Calculated properties

near-interface P–H complex (P on the Si site) in SiO2/Si(001), d_int = 2.7 Å (in Si, from interface #1) by TASK (remark: one site in one model; one charge is only metastable; includes a wider rearrangement of the stack; its depth differs with its charge; the same calculation in HSE06 missed its lab check) => +2/0 trap level above the silicon valence band edge -1.06 eV, +1/0 trap level above the silicon valence band edge -2.26 eV
adsorbate-free Ta(110), surface Ta atom (bonded to 10 Ta, and to Si of the adsorbate; 0.1 Å above the adsorbate-free surface's top heavy atom) beside reacted SiH3(NiPr2) (split into C6H14NSi (on Ta) and 3 × H (on Ta)), θ = 0.81 nm⁻² by r²SCAN on r²SCAN+rVV10 geometries (remark: other products may be lower) => Bader atomic charge q(Ta) in the electronic ground state 0.11 e, Bader charge on core-ionised Ta, counting the hole's positive charge -0.61 e
conversion of adsorbed AlH(CH3)2Cl and adsorbed RuCl(CO)3 into adsorbed Al(CH3)2Cl and adsorbed RuHCl(CO)3 on Al/Ru-terminated RuAl(110) by RPBE//rev-vdW-DF2 (remark: this method puts whole depositions too far uphill) => reaction energy with each species adsorbed separately -0.06 eV
gas-phase dissociative electron attachment e⁻ + La(NH2)(NEtMe)2 → La(NEtMe)2 + NH2⁻ by PBE0-D3(BJ)//ωB97X-D3(BJ) (remark: not checked against measurements) => E_th (thermochemical, 0 K) 3.35 eV
reaction C2H2* → 2 CH* on Sc/Si-terminated ScSi(010) (axes c < a < b) by optB88-vdW//rev-vdW-DF2 (remark: not checked against measurements) => reaction energy with each species adsorbed separately 0.20 eV
reaction intermediate for In–As bond cleavage by OH⁻ in the InAs cluster model In(OH)2(H2O)-AsH2 in aqueous solution, 4 further explicit waters, etchant at 1 mol/L, hydrolysis; at this point: with the bond broken and no new group other than water on the metal by B3LYP-D4/C-PCM => distance between the central In and the leaving As 4.595 Å
amorphous In-Ga-Zn oxide (In:Ga:Zn = 2:1:3), O atom (of a hydroxyl; neighbours Ga at 1.98 Å (which has 4 O), Zn at 2.25 Å (5 O), In at 2.29 Å (6 O); H at 0.975 Å; 0.97 Å from the defect) at interstitial H (charge +1; as a hydroxyl; nearest metals Ga at 2.4 Å, Zn at 2.6 Å, Zn at 2.7 Å, In at 2.7 Å and Ga at 3.0 Å) by LAK ΔSCF on r²SCAN geometries (remark: a learned potential made the glass; without the cell's charged background, about 0.2 eV higher per unit of positive charge) => O 1s core-level binding energy shift relative to the O average in the defect-free film 1.97 eV
triclinic Ge4SeS3 (P-1, No. 2), nickel at an interstitial site, ordered alloy by DFT-HSE06 (remark: a lower state may be missing; less sure for a partly filled d or f shell; a charge may not be stable; this method missed its lab check) => ε(0/2-) − E_v 1.41 eV, E_c − ε(0/2-) 0.23 eV
SiO2/GaN system (polar GaN orientations), Si atom (bonded to 3 O at 1.58 to 1.60 Å and 1 F at 1.68 Å; bonded to the added F; 2.0 Å into the amorphous SiO2 from the interface at the Ga face (0001) of GaN) at an O vacancy with added F (charge +1; 1.0 Å into the amorphous SiO2 from the interface at the Ga face (0001) of GaN) in a stack by PBEsol ΔSCF on HSE06 geometries (remark: atoms' shifts narrowly missed their lab check; one small model of the interface; the frozen core made Si's shifts 12% too large in test molecules) => Si 2p binding energy shift relative to the average inside the defect-free amorphous SiO2 0.57 eV, initial-state Si 2p CLS vs. the mean line of the defect-free a-SiO2 interior 0.81 eV, final-state contribution to the Si 2p core-level shift relative to the mean line inside defect-free amorphous SiO2 -0.24 eV
amorphous In-Zn-O with In:Zn = 1:1, O atom (neighbours Zn at 2.05 Å (which has 4 O), In at 2.11 Å (4 O), Zn at 2.14 Å (5 O), Zn at 2.14 Å (5 O); 2.36 Å from the defect) at an O vacancy with one H 4.6 Å away (charge -1; as H on metal; the missing O was bonded to 3 In and 1 Zn; the metals nearest to the vacant site are In at 1.7 Å, In at 2.3 Å, In at 2.5 Å, In at 2.5 Å and Zn at 3.5 Å) by HSE06 on r²SCAN geometries (remark: such values missed their lab check; a learned potential made the glass; it may ionize in a larger cell; metals trap two of the electrons, and in HSE06 such forms are almost never as stable as charge +1) => NQCC C_Q for ¹⁷O -3.43 MHz, quadrupolar asymmetry 0.66
amorphous Ga2O3, O atom (bonded to 3 Ga; 2.46 Å from the defect) at an O vacancy holding one H (charge +1; as H on metal; the missing O was bonded to 3 Ga; nearest metals Ga at 1.8 Å, Ga at 2.1 Å, Ga at 2.4 Å, Ga at 3.2 Å and Ga at 3.5 Å) by DFT-r2SCAN (remark: not checked against measurements; a learned potential made the glass; without the cell's charged background, about 0.2 eV higher per unit of positive charge; with the core hole its sign may differ) => initial-state O 1s core-level binding energy shift relative to the O average in the defect-free film 0.82 eV, initial-state O 1s core-level binding energy shift relative to the same atom in the defect-free structure 0.36 eV
La interstitial defect in hydrogenated amorphous silicon nitride with excess Si (SiN:H, 13 at.% H), q = +2, average of the lowest-energy sites of the cells by DFT-r2SCAN (remark: the glass is a bond-switching model; charge or spin leaves the guest in some cells) => total spin moment of the cell 1 μ_B
zinc-blende SiGe, pair made of oxygen at an interstitial site and germanium-site phosphorus, an ordered alloy, charge +1, Cs symmetry, local vibrational mode: the 4th highest of 7 by DFT-r2SCAN => proportion of the vibrational mode's kinetic energy localised on the phosphorus of the defect 0.23, kinetic energy distribution (KED) fraction for one silicon atom 1.60 Å from the defect's oxygen 0.15, fractional contribution to the mode kinetic energy from a Si atom in the neighbourhood of the defect 0.11, kinetic energy distribution (KED) fraction for one silicon atom 2.29 Å from the defect's phosphorus 0.10, squared amplitude of the normalised mass-weighted eigenvector on a Si atom 2.37 Å from the defect P, larger of 2 such values 0.05, lesser of the fractional contributions to the mode kinetic energy from the 2 Si neighbours 2.37 Å away from the P of the defect 0.05
Pt thermal ALD on Pt(111) with Pt(CH3)2(CO)2 as the precursor and O2 as the co-reactant, doses: 10 Pa for 2 s then 100 Pa for 10 s, with 5 s purges by a mean-field microkinetic model on r²SCAN+rVV10//rev-vdW-DF2 (worse than guessing on published processes) (remark: this model missed its lab check; the model has no sink for the precursor's carbon, so any that stays limits growth; saturation is unsure, as dense layers rebuild the surface; self-limited growth) => net Pt GPC at 400 °C 5.5 atoms/nm²
monoclinic (P21/c) ZrO2 with Y on 12.5% of the cation sites, Ge on 6.25% of the cation sites and compensating vacancies on 3.12% of the O sites, stress-free, one quasi-random Zr26Y4Ge2O62 cell by r²SCAN+rVV10 => average bond length l_av of Ge 1.905 Å
reaction of HF with Al(OH)F(H2O)–NHAl(OH)2(H2O) (model compound for AlN) that cleaves the Al–N linkage in aqueous solution, microsolvated by 3 extra waters, 1 mol/L etchant, metal binds the entering ligand first by ωB97M-V/SMD//B3LYP-D4 (remark: this method missed its lab check; the metal has fewer neighbors than in many solids, so may react far more easily than its film; the metal may hold too few waters; ωB97M-V's barriers on metals are below measured ones; forms with a further bridge, which can be much lower, were left out) => activation free energy at 25 °C (largest rise from the reactants or any earlier minimum) 57.5 kJ mol⁻¹, log10 k (Eyring, per bond, k in s⁻¹, 25 °C, 1 M etchant) 2.7
amorphous In-Ga-O with In:Ga = 2:1, O atom (neighbours Ga at 1.88 Å (which has 5 O), Ga at 1.91 Å (5 O), In at 2.20 Å (6 O), In at 2.46 Å (6 O)), quenched sample no. 7, free of defects, convolved with a 1 eV broadening function, energies calibrated on the observed peak of ZnO by r²SCAN with a full core hole (remark: such values missed their lab check; a learned potential made the glass) => oxygen K-edge XAS onset (0.25 Mb cross-section threshold) 532.43 eV, center of mass of the O K-edge XAS spectrum between 528 and 548 eV 538.95 eV, O K-edge XANES peak energy (peak 1 of 3) 534.2 eV, E_peak (O K-edge XAS, 2nd of 3 peaks) 538.8 eV, O K-edge absorption peak energy (3rd of 3 peaks) 541.9 eV
solid Ba(diglyme)2(C2H12B2N)2 (C2H12B2N has SMILES [BH3-][N+]([BH3-])(C)C), 4 formula units per primitive cell of the P21/c molecular crystal by rev-vdW-DF2 => mass density 1.316 g cm⁻³, unique-axis cell parameter 16.977 Å
amorphous Ga-Zn oxide (Ga:Zn = 1:1), O atom (bonded to 1 Ga and 2 Zn at 1.80 to 1.95 Å) (the 3rd highest in coupling of 3 such), defect-free, quenched sample 6 by r²SCAN with semicore states (remark: such values missed their lab check; a learned potential made the glass) => NQCC C_Q for ¹⁷O 4.19 MHz
a-HfO2 on a-InGaZn4O7, O atom (bonded to 3 Zn at 1.97 to 2.08 Å and 1 Hf at 2.12 Å; 2.9 Å from the defect's centre; 0.7 Å into the amorphous InGaZn4O7 from the interface) at an O vacancy (charge +2; 2.7 Å into the amorphous InGaZn4O7 from the interface) in a stack by DFT-HSE06 (remark: one small model of the interface; includes a wider rearrangement of the stack) => IAO-derived net atomic charge q(O) in the ground state -1.18 e
0.5 ML O(3-fold hollow)/Mo(110)-(2×1), C atom (bonded to 2 H, N and C; one of 4 alike) of intact adsorbed Hf(NEtMe)4, θ = 0.55 nm⁻² by RPBE ΔSCF on r²SCAN+rVV10 geometries (remark: not checked against measurements; at best metastable, as a reacted form is lower) => core-level C 1s binding-energy shift (relative to C bonded to 2 H, N and C in gaseous Hf(NEtMe)4, after adding the adsorbate-free surface's work function) -0.97 eV
loss of H⁺ from [Y(C6H6O7)(H2O)5]⁺ to give [Y(C6H5O7)(H2O)5] in water, ligand, in any protonation state: citrate by PBE0-D3(BJ)/SMD//B3LYP-D4 with no outer waters and a literature proton hydration energy (remark: the same calculation in ωB97M-V/SMD missed its lab check; the method's mean absolute error on like measurements is 4.1 log units) => acid dissociation exponent at 25 °C 3.3
gas-phase conversion of Ta(CH3)3Cl2 to Ta(CH3)2(PH2)Cl2 via protonolysis by PH3 with release of CH4 by PW6B95-D3(BJ)//ωB97X-D3(BJ) (remark: the same calculation in ωB97M-V missed its lab check on transition metals' reaction enthalpies) => enthalpy change from reactants to products at 298 K -50.2 kJ mol⁻¹
a 6-atom Mn cluster on α-cristobalite SiO2(101) with 2.4 OSiMe3 and 2.4 OH per nm², lowest form found, unreacted with the surface by DFT-PBEsol (remark: the same calculation in r2SCAN+rVV10 missed its lab check; an atom lies within the surface; may include a change of the surface itself; includes the cost of raising sunken adatoms to the surface; rests on an intact structure that is metastable against reacting with the surface; its magnetic state differs between methods) => cluster binding energy per atom vs. separated adatoms on the surface (positive = bound) 1.66 eV, single-atom removal energy, referenced to an isolated adatom on the surface 2.80 eV
single Fe adatom on uncoated MgO(100), unreacted with the surface by DFT-PBEsol (remark: the same calculation in r2SCAN+rVV10 missed its lab check) => E_b = E_slab + E_atom − E_slab+atom 1.67 eV
an extra Pt atom in amorphous HfO2, charge +1, Fermi level at mid-gap, mean over cells' lowest sites by DD-PBE0 on r²SCAN geometries (remark: not checked against measurements; a learned potential made the glass; the glass settled further in some cells) => incorporation energy relative to an isolated Pt atom -2.27 eV
theta-Al2O3 (C2/m), Ga on Al's site next to a vacancy of Al, charge -2, spin 1/2, on the Al site with 4 O at a mean 1.77 Å and the Al site with 4 O at a mean 1.77 Å, about C1 symmetry, nucleus: Al with 6 O at 1.85 to 2.02 Å, 1.9 Å from the atom with the most spin by r²SCAN on HSE06 geometries => ²⁷Al quadrupolar coupling constant 3.02 MHz, atomic spin population (Voronoi partitioning) -0.006 electrons
reaction WCl5* + Si* → WCl4* + SiCl* on Si-terminated tetragonal WSi2(112) precovered with 14.5 Si per nm², surface cell area 1.24 nm² by harmonic transition-state theory on optB88-vdW//rev-vdW-DF2 (remark: the same calculation in rev-vdW-DF2 missed its lab check on clean surfaces' barriers; the surface itself rearranges; an adsorbed state may be short-lived; the layer rearranges into a lower form than its reference; the barrier may be too high, as the path starts above the reactants' lowest state; the search may have missed a lower arrangement of the layer; the path may rise further; only an estimate, as no saddle converged; further bonds break past the saddle) => base-10 logarithm of the per-site reverse rate constant in s⁻¹ at 300 °C and unit coverages -8.8
distorted form of the adsorbate-free c-TaN(100) surface, C atom (bonded to 2 F and C, and to Ta of the surface; C-F 1.38 to 1.42 Å, C-C 1.53 Å, C-surface Ta 2.27 Å) of intact adsorbed hexafluorobutadiene, θ = 0.65 nm⁻² by r²SCAN+rVV10 (remark: the thin slab distorts; the surface is metastable, as it has a lower form; at best metastable, as a reacted form is lower) => vertical position with respect to the top non-H surface atom prior to adsorption 1.6 Å
amorphous Ga-Zn-O with Ga:Zn = 1:5, O atom (bonded to 1 Ga and 3 Zn at 1.86 to 2.20 Å), defect-free, melt-quenched sample 5 by r²SCAN with semicore states (remark: such values missed their lab check; a learned potential made the glass) => NQCC C_Q for ¹⁷O -2.56 MHz
O_i near the SiO2/Si3N4 interface, 3.0 Å into the amorphous SiO2 from interface 1, bonded to 2 Si at charge 0, bonded to 2 Si at charge -2, Fermi level at the VBM of amorphous Si3N4, against O2 molecules by HISS (remark: one site in one model; the defect moves or rebonds away from this site; not checked against measurements) => ΔE_f, charge state 0 1.03 eV
Si4O5N2 with an amorphous structure, reaction Si-O + H2 → Si-H + H-O of one molecule with one Si-O bond, representative scissile bond of 1.65 Å, attacked Si center bearing 2 O and 2 N, departing O 2-fold coordinated by Si with a bond angle of 139° by PBE0-D3(BJ) on r²SCAN+rVV10 geometries (remark: a learned potential made the glass; the highest of 2 saddles) => calculated supercell bandgap at the Γ point in the transition state 6.48 eV